Calculated properties

Formula; Space group; Case; Functional; Remark; Result
the reaction Ru(Me-amd)2(CO)2* → Ru(CH3NC(CH3)NCH2)(Me-amd)(CO)2* + H* on Ru(10-15) precovered with 1.8 Me-amd per nm²; -; 1.69 nm² cell, Me-amd: N,N'-dimethylacetamidinate; RPBE//rev-vdW-DF2; the reactant is unbound in this method, so this means little; E_a from the adsorbed reactant 0.78 eV
single F atom inserted into amorphous Ta4N; -; most favorable site in a single supercell, 2.06, 2.16 and 2.19 Å from nearby Ta atoms, zero-point energy not included; DFT (r2SCAN); "not checked against measurements; a most stable site has a host atom moved to another place, and a lower one may have been missed; a learned potential made the glass"; solution energy E_sol at the lowest-energy site (per atom, referenced to F2 gas) -3.12 eV
SiO2 layer on Si0.5Ge0.5(001) strained to match silicon in-plane; -; Si dangling bond (backed by two Si and one Ge, a model of the Pb1 centre) near the interface, 1.0 Å into the Si0.5Ge0.5 from interface 1, total charge 0, reaction: Si• + HCl → Si-Cl + H; LC-ωPBE; "one path at one site in one model; a route with other bond changes is lower; not checked against measurements"; "activation energy of the forward reaction 1.84 eV; activation energy for the reverse reaction, E_a,r 0.63 eV"
gas-phase silylation Co(tmeda)Cl2 + SiH2Cl2 → Co(SiHCl2)(tmeda)Cl + HCl; -; tmeda: tetramethylethylenediamine; PW6B95-D3(BJ)//ωB97X-D3(BJ); not checked against measurements; ΔH of reaction at 298 K 111.4 kJ/mol
the second transition state in the aqueous cleavage of the Hf-O bond of Hf(OH)3-OAl(OH)2(H2O) (a cluster model of doped or mixed HfO2) by H3PO4; -; "3 further explicit waters, etchant at 1 mol/L, a path on which the metal first binds the new group; at this point: Hf-O breaks"; B3LYP-D4/C-PCM; -; "Hf(central)–O(leaving) bond length 3.052 Å; absolute value of the imaginary frequency 100 cm-1"
bixbyite diindium trioxide; No. 206; Bi on the In site (Bi(In)), indium site of C2 point symmetry, charge q = +2, scattering from mobile carriers omitted, [defect] = 1 × 10²⁶ m⁻³; PBEsol (partly with r2SCAN force constants) + T-matrix and Boltzmann transport; the same calculation in r2SCAN missed its lab check on dopants that give free carriers; "mean phonon-defect scattering rate at 0.5 THz (mass perturbation only) 0.012 ns⁻¹; mean phonon-defect scattering rate at 1 THz (mass perturbation only) 0.22 ns⁻¹; mean phonon-defect scattering rate at 1.5 THz (mass perturbation only) 1.5 ns⁻¹; mean phonon-defect scattering rate at 2 THz (mass perturbation only) 7.8 ns⁻¹; mean phonon-defect scattering rate at 3 THz (mass perturbation only) 36 ns⁻¹; mean phonon-defect scattering rate at 4 THz (mass perturbation only) 31 ns⁻¹"
an extra La atom in amorphous ZrSiO4; -; charge +3, Fermi level at mid-gap, mean over cells' lowest sites; DFT (r2SCAN); "not checked against measurements; a learned potential made the glass"; "solution energy referenced to bulk La -5.88 eV; solution energy relative to a free lanthanum atom -9.81 eV"
amorphous In-Ga-O with In:Ga = 1:1; -; "H atom (neighbours Ga at 1.60 Å (which has 3 O); nearest O at 2.67 and 2.68 Å) at an O vacancy holding one H (charge 0; as H on metal; the missing O was bonded to 1 In and 2 Ga; nearest metals Ga at 2.0 Å, Ga at 2.3 Å, In at 2.4 Å, In at 2.7 Å and In at 3.5 Å)"; DFT (r2SCAN); "not checked against measurements; a learned potential made the glass; this form is never the stable one in HSE06"; "isotropic hyperfine constant A_iso of ¹H 54.6 MHz; principal value of A(¹H) with the smallest magnitude 50.0 MHz; ¹H hyperfine interaction along the principal axis of second-strongest coupling 51.4 MHz; largest-magnitude principal value of the ¹H hyperfine tensor 62.3 MHz"
GaSb:Sn (F-43m, N_Sn = 5.5×10²⁰ cm⁻³, 3.12% of Sb sites); -; ordered neutral dopants, r2SCAN+rVV10 lattice parameters of the pristine host, spin-orbit coupling neglected; LAK on r2SCAN geometries; not checked against measurements; "undoped-host L-valley offset E_L − E_c 0.126 eV; doping-induced shift of the L valley relative to the conduction band edge -0.016 eV; conduction valley offset ΔE_Δ from the band edge at k/k_X = 0.81 in the undoped crystal 0.455 eV; doping-induced shift of the conduction band valley at 0.81 of the way from Γ to X relative to the band edge -0.023 eV"
dissociation of adsorbed HI into H and I on the mixed Al/Rh-terminated (110) surface of RhAl at a P precoverage of 7.9 per nm²; -; slab cell with a surface area of 1.01 nm²; optB88-vdW//rev-vdW-DF2; "the same calculation in rev-vdW-DF2 missed its lab check on clean surfaces' barriers; the surface itself rearranges; the layer rearranges into a lower form than its reference; the layer has a lower arrangement that the search missed; the search may have missed a lower arrangement of the layer; the products may have a lower form, or attract; no saddle, as the path falls straight to the products; a reactant or product has no intact minimum"; energy at the proposed path's maximum minus that of the non-interacting adsorbed products 0.49 eV
regular Hf-O bond near the interface of HfO2/nitrided SiO2 on Si(001); -; 1.1 Å into the amorphous SiO2 from interface 2, the first interface of SiO2 with HfO2, total charge 0, reaction: Hf-O + HF → Hf-F + H-O; RPBE; "one path at one site in one model; may include a change elsewhere in the stack; no saddle lies above both ends; not checked against measurements"; apparent activation energy relative to the separated neutral site and gas-phase HF 2.11 eV
wurtzite GaN; P63mc; Li on Ga's site next to Mg on Ga's site, net spin 2 μB at charge +1 and 1 μB at charge 0; DD-r2SCAN + one-dimensional multiphonon theory with HSE06 coupling; "the same atoms are lower as another defect; other routes probably dominate; such values missed their lab check badly, and real capture can be far faster"; electron trapping cross-section at room temperature, direct multiphonon mechanism, trap charge +1 before capture 5.5e-24 cm²